- amorphous Ga2O3, Ga atom (neighbours O at 1.88, 1.91 and 1.97 Å; nearest metal Ga at 2.81 Å; 1.73 Å from the defect) with the most spin in its sphere at an O vacancy (charge +1; the missing O was bonded to 3 Ga; nearest metals Ga at 1.7 Å, Ga at 2.3 Å, Ga at 3.1 Å, Ga at 3.3 Å and Ga at 3.6 Å): HSE06 on r²SCAN geometries (remark: not checked against measurements; a learned potential made the glass; this method's Ga and In couplings were 30 to 70% too small in two measured radicals; the isotropic part lacks core polarization; this form is never the stable one in HSE06) isotropic hyperfine parameter for ⁶⁹Ga 4176 MHz, smallest-magnitude principal value of the ⁶⁹Ga hyperfine tensor 4090 MHz, ⁶⁹Ga HFC tensor principal value of intermediate magnitude 4090 MHz, principal value of A(⁶⁹Ga) with the largest magnitude 4347 MHz
- α-cristobalite SiO2 cut along the (101) plane and hydroxylated to 4.9 Q³ Si–OH groups per nm², etch step (*O)GeF3 + HCl(g) → *OH + GeClF3(g) (HCl breaking the last Ge-O back bond; once the site has reacted with 2 HF; Ge in place of the reacting Si atom; the site also has a dative bond to *OH), periodic slab with a lateral area of 1.63 nm²: RPBE//r²SCAN+rVV10 (remark: not checked against measurements) energy change on adsorption of the intact reactant (negative if bound) -0.04 eV, relative energy of the separated products (separated reactants = 0) -0.83 eV, ΔE on going from isolated reactants to isolated products at the preferred site among those tested -0.96 eV, reaction energy ΔEr (free reactants to adsorbed products, desorption excluded) -0.79 eV
- hexafluoroacetylacetone (enol) adsorbed on bare NiSi(010), in the setting Pnma, whose b is the shortest axis, associative (non-dissociative) adsorption at 0.89 nm⁻²: rev-vdW-DF2 (remark: not checked against measurements; may include a relaxation of the slab itself; the thin slab distorts; the surface is metastable, as it has a lower form) E_ads (negative for stable adsorption) -2.57 eV
- gas-phase reaction Mo(NtBu)2(StBu)2 → Mo(NtBu)2(SH)(StBu) + Me2C=CH2: transition-state theory on PBE0-D3(BJ)//ωB97M-V (remark: not checked against measurements) lg(k∞/s⁻¹) at T = 200 °C -7.3, lg(k∞/s⁻¹) at T = 300 °C -3.5, lg(k∞/s⁻¹) at T = 400 °C -0.9
- HfAl3 in I4/mmm, hafnium on the aluminum site, Al(4d) site in the D0_22 phase: PBEsol + defect scattering theory (remark: not checked against measurements) direction-averaged residual resistivity per atomic percent in the dilute limit 34.0 μΩ cm per at.%
- gas-phase reaction MoCl5(NMe2) → MoCl5 + NMe2: ωB97M(2)//PBE0-D3(BJ) (remark: not checked against measurements) bond dissociation enthalpy at 298 K 153.0 kJ mol⁻¹
- Cl⁻ production by DEA to gas-phase Hf(SiCl3)Cl3 with Hf(SiCl3)Cl2 as the neutral fragment: B2GP-PLYP-D3(BJ)//ωB97X-D3(BJ) (remark: not checked against measurements) thermochemical threshold at 0 K 1.98 eV
- gas-phase dissociative electron attachment e⁻ + ZnCl(OtBu) → Zn(OtBu)⁻ + Cl: ωB97M-V//ωB97X-D3(BJ) (remark: not checked against measurements) thermochemical threshold at 0 K 2.81 eV
- β-Si3N4 in P63/m, Nb on Si's site, net spin 0 μB at charge -3 and 1 μB at charge -4, in a metastable form at charge -3: HISS (remark: one charge is never the lowest (negative U); an unsure charge correction; such values missed their lab check) ΔE_rel at q = -3, initial geometry q = -4 0.80 eV, Huang–Rhys factor for lattice relaxation after the charge-state change -4 → -3, evaluated in charge state -3 15, effective phonon energy ħΩ in charge state -3, along the -3/-4 configuration coordinate 45 meV, ΔE_rel at q = -4, initial geometry q = -3 0.79 eV, Huang–Rhys factor for lattice relaxation after the charge-state change -3 → -4, evaluated in charge state -4 15, effective phonon energy ħΩ in charge state -4, along the -3/-4 configuration coordinate 44 meV
- freestanding Hf0.5Zr0.5O2 membrane with (-111) faces and 3 cation layers, derived from the monoclinic P21/c polymorph, alternating Hf and Zr planes, 4 H2O adsorbed per 44 Å² cell on each surface: r²SCAN+rVV10 (remark: this method missed its lab check) surface energy σ (mean of both faces, relative to the crystal and free H2O at 0 K) -0.40 J/m^2, total-energy change on adsorption per H2O added to the pristine slab (negative if stabilizing) -1.252 eV
- 4H-SiC, titanium at an interstitial site, 4H polytype, charge 0, spin 1, about Cs symmetry, nucleus: Si with 4 C at 1.80 to 1.98 Å and 1 Ti at 2.20 Å, 2.2 Å from the atom with the most spin: hybrid DFT (HSE06) (remark: the ground state is unsure; the isotropic part lacks core polarization) ²⁹Si HFC Axx (principal value of smallest magnitude) 12.7 MHz, intermediate-magnitude principal value of the ²⁹Si hyperfine tensor 15.0 MHz, ²⁹Si principal hyperfine coupling constant of largest magnitude 15.8 MHz
- Zn3La2Ge6 in Cmcm, crystal structure from r2SCAN, cell edges c, a, b in order of increasing length: hybrid DFT (HSE06) product of bulk resistivity and electron mean free path for current along a, with constant mean free path 37.5 ×10⁻¹⁶ Ω m², ρλ along the b axis at constant λ 91.7 ×10⁻¹⁶ Ω m², ρλ along the c axis at constant λ 37.7 ×10⁻¹⁶ Ω m², ρ·λ (constant-MFP model, with ρ taken as 3/Tr σ) 46.8 ×10⁻¹⁶ Ω m²
- gaseous HfF4(thf), name: tetrafluoro(tetrahydrofuran)hafnium: r²SCAN-D4//ωB97X-D3(BJ) (remark: not checked against measurements) IE_v 10.66 eV, AIE (cation is a loosely bound fragment complex) 9.68 eV
- formation of SiCl(OH)2(SiH3) and SiH4 from HCl and Si(OH)2(SiH3)2 in aqueous solution, solutes in molecular (undissociated) form, 1 M in pure water, implicit solvation only: LC-ωPBE-D3(BJ)/SMD//B3LYP-D4 (remark: checked against only a few measurements) reaction free energy at 25 °C -111.2 kJ mol⁻¹
- Ru in Fm-3m, substitutional Ir on the Ru site at the (111) intrinsic stacking fault, referenced to the corresponding site in the bulk crystal: PBEsol on rescaled r²SCAN geometries (VASP) (remark: not checked against measurements) segregation energy in a hexagonally stacked layer 1.1 Å from the fault centre 0.180 eV, E_site at d = 3.2 Å from the fault center (cubic layer) 0.053 eV, E_site at d = 5.4 Å from the fault center (cubic layer) -0.001 eV
- orthorhombic (Pca2_1) Hf0.5Zr0.5O2(001) ferroelectric capacitor with Ti-terminated TiN(111) electrodes at zero bias, abrupt-interface monodomain model, ordered alloy 8 cation planes thick, TiN (rock salt) epitaxially strained to the film, P vs. cubic fluorite, added O coverage of 1/6 per outermost cation at the upper interface, P toward the lower interface: TASK on r²SCAN+rVV10 geometries (remark: the same calculation in HSE06 missed its lab check; the film became distorted at an interface) electron injection barrier at the electrode from which the polarization points away 1.00 eV, φBn at the interface where P points from the film into the electrode 0.64 eV, p-type Schottky barrier with polarisation pointing away from the interface 4.31 eV, hole SBH at the interface on the head side of the polarization vector 4.67 eV